{"compound": "cubic ThSi2", "space_group": "Fm-3m, cubic", "method": "DFT (r2SCAN)", "DOS near EF (about ±0.2 eV) [states/eV per atom]": 0.704, "ΔE (vs. I41/amd phase) [meV atom⁻¹]": 855.3}
{"compound": "CoNi3Cu8", "space_group": "Pm-3m", "method": "DFT (PBE)", "density [g/cc]": 7.402, "avg. NN distance rNN [Å]": 2.381, "cell parameter a [Å]": 5.504, "⟨d⟩ from the Cu site to its 4 NNs [Å]": 2.383}
{"compound": "rhombohedral MnCdTe2", "space_group": "R3m, rhombohedral", "system": "in the MnHgTe2 lattice", "method": "DFT (PBE)", "net magnetization [Bohr magnetons per atom]": 1.2}
{"compound": "rhombohedral In4Se3S", "space_group": "R3m, rhombohedral", "system": "(0001)-plane biaxial strain: -2.4%, cell clamped out of plane", "method": "PBE+D3(BJ)", "theoretical Eg (direct) [eV]": 0.557}